Calculations on tetragonal CdPbGe2P4 (space group I-4) with PET-OMAD-S (machine-learned potential) yield a formation energy of 0.08 eV/atom. Calculations on hexagonal TeAsBr (space group P6_3mc) (at the lattice parameters of TeAsCl) with HSE06+D3 yield a lowest optical phonon at the zone centre (negative if imaginary) of 27.75 cm⁻¹. Calculations on tetragonal Mg2LiInS4 (magnesium lithium indium sulfide) (space group I-42m) with DFT (r2SCAN) yield a density of 2.720 g/cm³, a mean distance to the nearest neighbour of 2.452 Å, a lattice constant a of 5.692 Å, a lattice constant c of 11.25 Å and a mean distance from the Li site to its 4 nearest neighbours of 2.448 Å. Calculations on monoclinic K6H4IBr (space group C2/m) with PET-OMat-S (machine-learned potential) (remark: without LO-TO splitting) yield a highest zone-center phonon of 671 cm-1. With rev-vdW-DF2, we obtain for monoclinic La2Ag2O5 (lanthanum silver oxide) (space group C2/m) (at 8 GPa) a density of states within about 0.2 eV of the Fermi level of 0.277 states/eV per atom. With RPA@r2SCAN, we obtain for Ba2SeH2 (space group P-3m1) a formation energy of -1.29 eV/atom. With TASK, we obtain for rhombohedral ZnInAsS (space group R3m) a computed band gap of 1.34 eV. Calculations on PbGe (space group Pmma) with TM yield a density of states within about 0.2 eV of the Fermi level of 0.282 states/eV per atom and a mean Fermi velocity of 7.265 10⁵ m/s.